First-principles data

In the lab, unstrained LaCuO3 (trigonal, R-3c) shows a = 5.499, c = 13.217 Å. When LaCuO3 (space group R-3c) (+1% biaxial strain in the (0001) plane) is calculated with r2SCAN meta-GGA, the a-axis length is 5.548 Å, the unit-cell parameter c is 13.06 Å, the crystal density is 7.166 g/cc, the avg. NN distance r_NN is 2.062 Å, the minimum first-shell distance around La is 2.474 Å and the longest La–X distance (X = first-shell neighbor) is 2.719 Å. We ran r2SCAN meta-GGA on IrCu3 (space group C2/m) ((001) plane strained biaxially by -1%) and found that its a-axis length is 8.569 Å, its b lattice parameter is 2.592 Å, its unit-cell parameter c is 4.507 Å, its crystal density is 12.92 g/cc, its avg. NN distance r_NN is 2.573 Å and its minimum first-shell distance around Cu is 2.566 Å. When thoreaulite (Ta2SnO6) (-2% strain applied along the [010] axis) is calculated with HSE06 hybrid DFT, the a-axis length is 17.39 Å, the b lattice parameter is 4.769 Å, the unit-cell parameter c is 5.611 Å, the crystal density is 8.239 g/cc, the avg. NN distance r_NN is 1.928 Å and the minimum first-shell distance around Ta is 1.866 Å. When Sc4IrNi2Zn (space group R-3m) (-1% strain applied along the [1-100] axis) is calculated with r2SCAN meta-GGA, the a-axis length is 4.511 Å, the unit-cell parameter c is 22.45 Å, the crystal density is 6.941 g/cc, the avg. NN distance r_NN is 2.746 Å, the minimum first-shell distance around Sc is 2.737 Å and the longest Sc–X distance (X = first-shell neighbor) is 3.299 Å. When KHgS (space group C2/m) is calculated with DFT (PBEsol), the a-axis length is 10.94 Å, the b lattice parameter is 4.251 Å, the unit-cell parameter c is 7.222 Å, the crystal density is 5.471 g/cc, the avg. NN distance r_NN is 2.824 Å and the conventional-cell β is 100.7 degrees. When C2N2O6S2 (space group C2/c) (at 6 GPa) is calculated with r2SCAN+D3(BJ), the a-axis length is 6.325 Å, the b lattice parameter is 7.322 Å, the unit-cell parameter c is 10.92 Å, the crystal density is 2.794 g/cc, the avg. NN distance r_NN is 1.347 Å and the minimum first-shell distance around N is 1.276 Å. When NiAg2CuO4 (space group P2/m) ((001) plane strained biaxially by +1%) is calculated with r2SCAN meta-GGA, the a-axis length is 5.110 Å, the b lattice parameter is 2.991 Å, the unit-cell parameter c is 6.382 Å, the crystal density is 7.149 g/cc, the avg. NN distance r_NN is 1.970 Å and the minimum first-shell distance around Ag is 2.064 Å. We ran r2SCAN meta-GGA on Zn6NAsBi2 (space group Fm-3m) and found that its a-axis length is 9.115 Å, its crystal density is 7.886 g/cc and its avg. NN distance r_NN is 2.332 Å. When C4H7BrClNS2 (space group Cc) is calculated with HSE06+D3, the a-axis length is 15.04 Å, the b lattice parameter is 5.603 Å, the unit-cell parameter c is 12.19 Å, the crystal density is 1.943 g/cc, the avg. NN distance r_NN is 1.366 Å and the conventional-cell β is 124.2 degrees. When Y4Ir3Au (space group P4/mmm) (at 3 GPa) is calculated with r2SCAN meta-GGA, the a-axis length is 3.371 Å, the unit-cell parameter c is 14.26 Å, the crystal density is 11.57 g/cc, the avg. NN distance r_NN is 2.946 Å, the minimum first-shell distance around Y is 2.915 Å and the longest Y–X distance (X = first-shell neighbor) is 3.447 Å. When Pd6Ni2AgSn3 (space group C2/m) is calculated with r2SCAN meta-GGA, the a-axis length is 9.646 Å, the b lattice parameter is 5.667 Å, the unit-cell parameter c is 6.847 Å, the crystal density is 10.83 g/cc, the avg. NN distance r_NN is 2.750 Å and the conventional-cell β is 91.32 degrees. As measured, unstrained Y2O3 (cubic, Mn2O3 type, Ia-3) has a density of 5.01 g/cm³ (X-ray cell dimensions). When A-type Y2O3 (space group P-3m1) (-3% uniaxial strain along [11-20]) is calculated with HSE06 hybrid DFT, the a-axis length is 3.691 Å, the unit-cell parameter c is 5.872 Å, the crystal density is 5.580 g/cc, the avg. NN distance r_NN is 2.247 Å, the minimum first-shell distance around O is 2.187 Å and the longest O–X distance (X = first-shell neighbor) is 2.721 Å.